Calculated properties

wolframite-type nickel molybdate, (010) biaxial strain, ε = -2%; MACE-MPA-0 (machine-learned potential) (remark: not the ground state); strain energy: 7.331 meV atom⁻¹; half-trace of the in-plane stress tensor (compression negative): -5.362 GPa
zinc oxide (space group R3m), [0001] axis strained uniaxially by +4.5%; PBEsol+D3(BJ); strain energy: 9.287 meV atom⁻¹; uniaxial stress (+ tensile, − compressive): 6.631 GPa
Cs4Cu3Ag (space group Pmm2), +2% biaxial strain in the (001) plane, other dimensions held; PET-OMat-S (machine-learned potential); strain energy: 2.539 meV atom⁻¹; half-trace of the in-plane stress tensor (compression negative): 0.466 GPa
GaAl₃N₄ (space group R3̄m), (0001) biaxial strain, ε = -2%; r2SCAN; strain energy: 16.70 meV atom⁻¹; half-trace of the in-plane stress tensor (compression negative): -15.98 GPa
Al₄GeO₈ (space group C2/m), [100] axis strained uniaxially by -2%; PBEsol; strain energy: 1.916 meV atom⁻¹; uniaxial stress (+ tensile, − compressive): -3.018 GPa
La2SeF2Cl2 (space group R-3m), +1.2% uniaxial strain along [1-100]; r²SCAN+D3(BJ); strain energy: 0.985 meV atom⁻¹; uniaxial stress (+ tensile, − compressive): 1.159 GPa
wurtzite silicon carbide, [11̄00] axis strained uniaxially by -0.8%; GFN1-xTB (tight binding); strain energy: 0.802 meV atom⁻¹; uniaxial stress (+ tensile, − compressive): -2.836 GPa
Sn₄Ge₇Si (space group P3m1), (0001) biaxial strain, ε = -3%; HSE06 (remark: doubtful); strain energy: 20.23 meV atom⁻¹